{"compound": "one HCl molecule on free-standing monolayer h-BN with a triangular 16-atom hole (ten B and six N) whose 12 rim atoms are replaced by O", "system": "the relaxed defect's two sides differ, and one is called the upper, in its physisorption well on the upper side", "method": "r²SCAN+rVV10", "d(Cl–H) in the molecule [Å]": 1.290, "maximum displacement of the membrane atoms [Å]": 0.05, "net magnetic moment [μB]": 0.00}